HSE06 gives tetragonal CuZn₂AlS₄ (I-4, No. 82) a computed least direct gap of 3.05 eV.

HSE06 predicts that Ba2Si3O8 (P21/c) has a computed least direct gap of 6.30 eV.

HSE06 gives Ta2Pd3Se8 (Pbam) a computed least direct gap of 1.21 eV.

HSE06 gives monoclinic Sc₃Ga₅O₁₂ (Pm, No. 6) a computed least direct gap of 4.87 eV.

HSE06 gives orthorhombic Cd₅Se₄S (Imm2, No. 44) a computed least direct gap of 1.58 eV.

HSE06 gives hexagonal Ca₃AsP₂ (P-62m, No. 189) a computed least direct gap of 1.74 eV.

HSE06 predicts that rutile ZnF2 (P42/mnm) has a computed least direct gap of 6.18 eV. In experiments on ZnF2 (P42/mnm), the band gap is 7.0 eV.

r²SCAN predicts that orthorhombic YAlS₃ (Ama2, No. 40) has a computed least direct gap of 2.90 eV.

r2SCAN0 predicts that orthorhombic SrB₄O₇ (Pmn2₁, No. 31) has a computed least direct gap of 10.88 eV, a density of 4.08 g/cm³ and an energy above competing phases of -31 meV/atom. Experiment gives it a density of 4.01 g/cm³ (orthorhombic, single crystal).

HSE06 predicts that monoclinic Zn₂Sn₂Sb₃P (C2, No. 5) has a computed least direct gap of 0.57 eV.

r2SCANh gives Y2O2(O2) (P-3m1) a computed least direct gap of 4.75 eV, a computed band gap with spin-orbit coupling of 4.43 eV, a density of 4.94 g/cm³ and an energy above competing phases of 132 meV/atom.

HSE06 gives orthorhombic BaCa₂UN₄ (Fmm2, No. 42) a computed least direct gap of 2.47 eV.